crystal & space group & theory & remark & result \\
\hline
1L-HfS2/1L-InSe & - & HSE06 with r2SCAN's spin-orbit shift & - & calculated lower sheet's gap 2.39 eV; calculated upper sheet's gap 2.01 eV \\
Nb2Se3(10-1)/Ag2SiS3(001) stack & - & r2SCAN+rVV10 & - & shortest distance across 2.69 Å; interface dipole -0.254 eV \\
1L-ScOBr/1L-MoTe2 & - & r2SCAN+rVV10 with HSE06 band edges & this method failed a lab check: barrier for holes & hole barrier from the lower sheet into the upper 3.06 eV \\
ZnPtF6(01-12)/Ag2GeO3(010) stack & - & r2SCAN+rVV10 & - & work of separation 0.743 J/m²; shortest distance across 1.94 Å; interface dipole 1.03 eV \\
As2Se3(010) contacted by TiGe2(001) & - & r2SCAN+rVV10 with HSE06 band edges & this method failed a lab check: a barrier's change between two metals on one substrate & electron barrier 1.13 eV; hole barrier 0.834 eV \\
Mg2Si(111)/CaGeN2(001) stack & - & r2SCAN+rVV10 with HSE06 band edges & - & valence offset (film less substrate) 1.88 eV; conduction offset (film less substrate) -1.59 eV \\
ZrH2(101)/Nd(0001) stack & - & r2SCAN+rVV10 & - & work of separation 1.91 J/m²; shortest distance across 2.36 Å; contact potential 0.470 eV \\
BaO(100)/GdScO3(100) stack, lattice match 2 & - & r2SCAN+rVV10 & - & work of separation 1.03 J/m²; shortest distance across 2.18 Å; interface dipole -2.05 eV \\
NaSnPO3F(OH) bilayer & - & r2SCAN+rVV10 & this method failed a lab check: normal stiffness & normal stiffness 84.2 GPa/nm \\
TbMg(100)/ZrSi(010) stack, lattice match 2 & - & r2SCAN+rVV10 & - & work of separation 2.50 J/m²; shortest distance across 2.82 Å; contact potential -1.64 eV \\
Pt(111)/In4Se3(010) stack & - & r2SCAN+rVV10 & - & shortest distance across 2.37 Å; interface dipole 1.43 eV \\
Rh2WMg & Fm-3m, #225 & DFT (r2SCAN) & - & volume 15 Å³ per atom \\
IrO2(110)/tetragonal GeO2(100) stack & - & r2SCAN+rVV10 & - & shortest distance across 1.91 Å; interface dipole -0.757 eV \\
TiNiSn(110)/ZnGa2O4(110) stack & - & r2SCAN+rVV10 & - & work of separation 2.50 J/m²; shortest distance across 1.82 Å; interface dipole -0.858 eV \\
cubic GeTe(100)/Ba2SnO4(001) stack, lattice match 2 & - & r2SCAN+rVV10 with HSE06 band edges & - & valence offset (film less substrate) 2.79 eV; conduction offset (film less substrate) -1.35 eV \\
hexagonal Co(0001)/hexagonal C(0001) stack & - & r2SCAN+rVV10 & - & work of separation 0.462 J/m²; shortest distance across 2.29 Å; contact potential 0.806 eV \\
Mo(110)/Gd3NbO7(100) stack & - & r2SCAN+rVV10 & this method failed a lab check: work of separation & work of separation 1.53 J/m² \\
Al(100)/triclinic HfZrO4(110) [baddeleyite (110)] stack, lattice match 4 & - & r2SCAN+rVV10 & this method failed a lab check: work of separation & work of separation 1.26 J/m² \\
Fm-3m Au(100) on Cc Ga2Se3(010) & - & r2SCAN+rVV10 & - & shortest distance across 2.47 Å; interface dipole 0.324 eV \\
ZrGe(110)/FePt(001) stack & - & r2SCAN+rVV10 & - & work of separation 3.46 J/m²; shortest distance across 2.45 Å; contact potential -0.811 eV \\
BaTe(100)/NaF(100) stack & - & r2SCAN+rVV10 with HSE06 band edges & - & valence offset (film less substrate) 4.80 eV; conduction offset (film less substrate) -1.99 eV \\
Cd4Te3Se & Pmm2, #25 & r2SCAN+rVV10 & - & volume 33 Å³ per atom \\
HoTl(111)/Ru(0001) stack & - & r2SCAN+rVV10 & - & work of separation 3.11 J/m²; shortest distance across 2.78 Å; contact potential -1.03 eV \\
RbF(100)/RbBr(100) stack & - & r2SCAN+rVV10 & - & work of separation 0.215 J/m²; shortest distance across 2.99 Å; interface dipole -0.383 eV \\
Tm contact on Cd2SeTe(110) & - & DFT (r2SCAN) & - & interface energy -3.05 J/m² \\
ScAlN2(010) [wurtzite (10-10)]/GeAsSe(001) stack & - & r2SCAN+rVV10 & - & work of separation 0.873 J/m²; shortest distance across 1.91 Å; interface dipole -1.82 eV \\
YCuO2(11-20) contacted by TiAlN2(001) [rock salt (100)] & - & r2SCAN+rVV10 with HSE06 band edges & this method failed a lab check: a barrier's change between two metals on one substrate & electron barrier 1.19 eV; hole barrier 2.73 eV \\
Im-3m Ta(110) on Pnma YF3(111) & - & r2SCAN+rVV10 with HSE06 band edges & this method failed a lab check: a barrier's change between two metals on one substrate & electron barrier 3.37 eV; hole barrier 6.95 eV \\
Im-3m Na(110) on P6/mmm FeSn(10-10) & - & r2SCAN+rVV10 & - & work of separation 1.29 J/m²; shortest distance across 3.14 Å; contact potential -1.38 eV \\
I-42d CuAlS2(101) on P63/mmc MoTe2(0001) & - & r2SCAN+rVV10 & - & work of separation 0.256 J/m²; shortest distance across 3.36 Å; interface dipole 0.0911 eV \\
Fm-3m ScSb(100) on Fm-3m SrO(100) & - & r2SCAN+rVV10 & this method failed a lab check: work of separation & work of separation 0.737 J/m² \\
Ag(100)/Sr2TiO4(001) stack & - & r2SCAN+rVV10 & this method failed a lab check: work of separation & work of separation 0.700 J/m² \\